Q: What does rev-vdW-DF2 give for N₂O on Mo(110) with preadsorbed ethylbenzene (1.7 molecules/nm²) (1.75 nm² cell, PhEt: ethylbenzene) (remark: it may split as it lands; the search may have missed a lower arrangement of the layer)?
A: The d(N_ads–Mo_surf), shortest is 2.02 Å, the d(O_ads–Mo_surf), shortest is 2.03 Å, the N-N bond length of the adsorbed species is 1.32 Å and the N-O bond length of the adsorbed species is 1.53 Å.